{"compound": "β-Si3N4", "space_group": "P63/m", "system": "C on Si's site next to P on Si's site, charge -1", "method": "r²SCAN", "N Bader charge (one atom, 5.5 Å from the defect center) [e]": -2.29}
{"compound": "non-crystalline InGaZnO4 formed by cooling at 270 kelvin per picosecond", "system": "Ga atom (bonded to 4 O; 3.72 Å from the defect) at an O vacancy holding two H (charge 0; as two H on metals; the missing O was bonded to 1 In, 1 Ga and 2 Zn; nearest metals Ga at 1.9 Å, Zn at 2.1 Å, Zn at 3.1 Å, In at 3.3 Å and In at 3.4 Å)", "method": "r²SCAN", "remark": "such values missed their lab check; a learned potential made the glass; includes a lasting rearrangement of the glass", "⁷¹Ga quadrupolar coupling constant C_Q [MHz]": 22.0, "electric field gradient asymmetry parameter": 0.37}
{"compound": "a-InGaZnO (In:Ga:Zn = 5:1:3)", "system": "Zn atom (bonded to 5 O; 3.84 Å from the defect) at an O vacancy (charge 0; the missing O was bonded to 3 In; nearest metals In at 2.0 Å, Zn at 2.2 Å, In at 2.4 Å, In at 2.5 Å and In at 2.9 Å)", "method": "r²SCAN", "remark": "such values missed their lab check; a learned potential made the glass; the structure isn't a minimum in HSE06; it may ionize in a larger cell", "⁶⁷Zn quadrupole coupling constant (C_Q) [MHz]": 14.1, "electric field gradient asymmetry parameter": 0.46}
{"compound": "amorphous HfO2 surface with an OH density of 6.7 nm⁻²", "system": "reaction O-H* + HfCp2Me2 → O-Hf(C5H5)Me2* + CpH (HfCp2Me2 = bis(cyclopentadienyl)dimethylhafnium) at a full inhibitor layer of bis(dimethylamino)dimethylsilane (bound by SiMe2(NMe2)2 + H* → SiC4H12N* + C2H7N; 1.7 per nm²), less one molecule per cell,, 10 Pa gas pressure, 1.19 nm² cell", "method": "transition-state theory on HSE06-D3(BJ)//r2SCAN+rVV10", "remark": "not checked against measurements; from a constrained structure, not a true saddle; one patch of a glass that a learned potential made; with estimated vibrations", "lg(k/s⁻¹) for the reaction starting from the adsorbed state, 250 °C": -7.4}